We ran HISS on a (010)-oriented surface of Ge2Ni2Pd4Si (space group Amm2) (21.7 Å slab) and found that its electron work function is 4.66 eV. When a film with its surfaces parallel to the (100) planes of Cu5NiPt4 (thickness ≈ 13 Å, indices referred to the ordered cell, Ag substituted for the outermost Cu) is calculated with DFT-HSE06 (remark: doubtful), the electron work function is 4.69 eV. We ran BEEF-vdW on a (111)-oriented surface of Ga6La2Ni (space group Fm-3m) (15.3 Å slab) and found that its electron work function is 4.04 eV. When a (110)-oriented surface of InNi2Zr2 (space group Cmmm) (11.3 Å slab) is calculated with WC, the electron work function is 3.27 eV. When the (010) surface of Zr6IrCu5 (space group Cmmm) (20.4 Å film) is calculated with HISS, the electron work function is 3.77 eV. When a (100)-oriented surface of InPt4 (space group I4/m) (6.3 Å slab) is calculated with DFT-r2SCAN, the electron work function is 5.01 eV. When the (10-10) surface of La2Cu6P3 (space group P-62m) (6.2 Å film) is calculated with DFT-HSE06, the electron work function is 2.72 eV. We ran DFT-r2SCAN on the (100) surface of Ni4Cu3Al (space group I4/mmm) (3.6 Å film) and found that its electron work function is 4.86 eV.